Simulation summary

r²SCAN on r²SCAN+rVV10 geometries predicts that the reaction In-O + H2 → In-H + H-O of one molecule with one In-O bond in InGaZnO4 (amorphous) (at one 2.18 Å bond picked as typical, with the attacked In bonded to 5 O, and the leaving O to 1 Ga, 1 Zn and 1 In at angles of 114° and 126° to the bond) (remark: barely checked against measurements; a learned potential made the glass; probably about 0.2 eV too low, to judge by coupled cluster on molecules; the search is unsure in glasses with a metal; reducing the cations instead may be far more favourable) has a transition-state energy relative to the gas-phase molecule and pristine glass of 1.76 eV and an activation energy relative to the molecule's lowest-energy state next to the bond of 0.49 eV.

PBEsol on HSE06 geometries predicts that a defect pair of a substitutional Ta impurity at the Hf site and a substitutional Si impurity at the Hf site in monoclinic hafnium dioxide in P2_1/c (charge 0, spin 1/2, about C1 symmetry, nucleus: O with 3 Hf at 2.06 to 2.14 Å, 2.72 Å from the atom with the most spin) has a Fermi contact hyperfine coupling a_iso of ¹⁷O of -30.3 MHz, an axial component of the ¹⁷O hyperfine tensor, (A∥ − A_iso)/2 of -3.07 MHz, an electric quadrupole interaction constant eQV_zz/h of O-17 of -0.99 MHz and a Voronoi spin population of the atom of 0.039 electrons.

rev-vdW-DF2 gives the band of the O-H stretch of weakly hydrogen-bonded OH bonded to Si (the higher in wavenumber of 2 such; 2 modes per cell) at the reacting site before the step O-H* + Hf(MeCp)2Me(OMe) → O-Hf(MeCp)2Me* + MeOH on α-cristobalite SiO2(101) slab bearing 4.9 single silanols (≡Si-OH) per square nanometer of surface (1.6 nm² cell) (remark: such values missed their lab check in r2SCAN+rVV10) an intensity-weighted ⟨ν̃_harm⟩ of 3622 1/cm.

RPBE//rev-vdW-DF2 predicts that N2O adsorbed on a Ru(0001) slab already carrying 3.1 Me-amd per nm² (1.59 nm² cell, Me-amd: N,N'-dimethylacetamidinate) (remark: the same calculation in rev-vdW-DF2 missed its lab check on clean surfaces; an adsorbed state may be short-lived; the clean surface's cell may differ in width) has an E_ads − E_ads(clean surface), positive if weaker of 0.65 eV.

TASK predicts that a C vacancy with added H near the interface of SiO2 on the polar faces of 4H-SiC (3.8 Å into the 4H-SiC from interface 1, the Si face, (0001), of 4H-SiC against SiO2) (remark: one site in one model; the passivant doesn't stay bonded at the defect; the same calculation in HSE06 missed its lab check) has a thermodynamic transition level ε(0/-1) relative to the 4H-SiC valence band maximum of 1.99 eV.

spin-polarized r²SCAN+rVV10 on geometries relaxed without spin predicts that a short-circuited MIM structure (insulator: wurtzite AlN(0001), electrodes: RuAl(110)) (8 cation planes thick, CsCl-type RuAl strained to fit the film, abrupt single-domain model, polarized from bottom to top, with one N vacancy in the outermost layer at the bottom interface, one per 83 Å², neutral cell) (remark: not checked against measurements; the electrode is strained by up to 6.2%; an electrode reconstructed) has an E_f(vacancy) (vs. N2 at 0 K, uncorrected) of 2.48 eV.

DFT (r2SCAN) gives an O atom (bonded to 3 In; 2.85 Å from the defect) at an O vacancy (charge 0; the missing O was bonded to 2 In and 1 Ga; nearest metals Ga at 1.5 Å, In at 1.9 Å, In at 2.4 Å, In at 3.2 Å and Ga at 3.3 Å) in amorphous In-Ga oxide (In:Ga = 2:1) (remark: such values missed their lab check; a learned potential made the glass) a nuclear quadrupole coupling constant C_Q of ¹⁷O of 4.78 MHz and an asymmetry parameter η of the electric field gradient tensor of 0.29.

LDA on r²SCAN+rVV10 geometries predicts that a shorted capacitor of polar (Pca21) HfO2 (111) between Ru(0001) electrodes (6 cation planes thick, hcp Ru strained to fit the film, abrupt single-domain model, polarization counted from cubic fluorite, with 1/2 N added for each outermost cation at its top interface, polarized away from the top interface) (remark: not checked against measurements) has an electron barrier shift ΔΦ_e at the upper interface (nonstoichiometric minus stoichiometric) of 0.32 eV.